Calculated properties

Task: estimate the SCAN+rVV10 result for Mo2RhPt (Cmmm).
Answer: V/N 14 Å3/atom